Within r2SCAN on HSE06 geometries, the Re_{Ga} defect in gallium nitride (charge +3, spin 1/2, about Cs symmetry, nucleus: Ga with 4 N at 1.92 to 2.08 Å, 3.28 Å from the atom with the most spin, mean of 2 alike) is found to have a CQ(⁶⁹Ga) of 39.9 MHz and a ∫(ρ↑ − ρ↓) dV over the atom's Voronoi cell of 0.012 electrons.
The Be_{Ga}–F_{O} pair in β-gallium oxide (charge +1, spin 1/2, on the Ga site with 4 O at a mean 1.84 Å and the O site with 3 Ga at a mean 1.91 Å, about C1 symmetry, nucleus: Ga with 6 O at 1.91 to 2.13 Å, 2.13 Å from the atom with the most spin) was studied in r2SCAN on HSE06 geometries, where its CQ(⁶⁹Ga) equals 15.1 MHz and its ∫(ρ↑ − ρ↓) dV over the atom's Voronoi cell equals -0.006 electrons.
Within PBEsol on HSE06 geometries, the Ga_{Zr} defect in monoclinic zirconia (charge 0, spin 1/2, about C1 symmetry, nucleus: Ga with 6 O at 1.91 to 2.16 Å, part of the defect, 2.16 Å from the atom with the most spin) (remark: a lower, rearranged state exists) is found to have a CQ(⁶⁹Ga) of 20.1 MHz and a ∫(ρ↑ − ρ↓) dV over the atom's Voronoi cell of -0.006 electrons.
Within PBEsol on HSE06 geometries, the Ga_{Si}–Mg_{Si} pair in 4H-silicon carbide (4H polytype, charge 0, spin 3/2, on the hexagonal site of Si and the quasi-cubic site of Si, about Cs symmetry, nucleus: Ga with 4 C at 1.99 Å, part of the defect, 1.99 Å from the atom with the most spin) is found to have a CQ(⁶⁹Ga) of 7.17 MHz and a ∫(ρ↑ − ρ↓) dV over the atom's Voronoi cell of 0.018 electrons.
Within DD-PBE0 on HSE06 geometries, the W_{In}–V_{In} pair in monoclinic IGZO (P2/m) (Ga and Zn ordered in rows, charge -1, spin 1/2, on the In site with 6 O at a mean 2.19 Å and the In site with 6 O at a mean 2.19 Å, about C1 symmetry, nucleus: Ga with 5 O at 1.87 to 2.17 Å, 3.57 Å from the atom with the most spin) (remark: sensitive to the k-mesh) is found to have a CQ(⁶⁹Ga) of 15.4 MHz and a ∫(ρ↑ − ρ↓) dV over the atom's Voronoi cell of 0.005 electrons.
The Ga_{Al}–Mg_{Al} pair in alpha-alumina (R-3c) (charge +1, spin 1, about C1 symmetry, nucleus: Ga with 6 O at 1.90 to 2.06 Å, part of the defect, 4.86 Å from the atom with the most spin) was studied in r2SCAN on HSE06 geometries, where its CQ(⁶⁹Ga) equals 9.37 MHz and its ∫(ρ↑ − ρ↓) dV over the atom's Voronoi cell equals 0.001 electrons.